First-principles data

H at an interstitial site in a-InGaZnO4, number of atoms: 168, sample index: 7, Fermi level: CBM, reference: ½H2; r2SCAN (remark: a learned potential made the glass; not checked against measurements); defect formation energy at the lowest-energy site, q = +1: -1.25 eV; most-stable-site formation energy (charge -1, only hydridic H counted at -1): 0.82 eV